First-principles data

pristine GaAs(110), surface Ga atom (bonded to 3 As, and to Co of the adsorbate; 0.3 Å below the adsorbate-free surface's top heavy atom) beside intact adsorbed CoCp(CO)2, coverage 0.74 per nm² / r2SCAN on r2SCAN+rVV10 geometries / ground-state Bader charge of Ga: 0.66 e / Bader atomic charge q(Ga) in the core-hole final state, hole charge counted: 0.53 e